DFT results

Within optB88-vdW//r²SCAN+rVV10, the reaction [C4H7O]* + MoF6 → F* + [C4H7O]MoF5* at a full inhibitor layer of butanal (bound by butanal → C4H7O* + ½ H2; 4.0 per nm²) on clean tungsten (110) surface (1.48 nm² cell) (remark: not checked against measurements; the top may be a constrained point on the way into the layer) is found to have a ΔETS (vs. separated reactants) of -0.44 eV.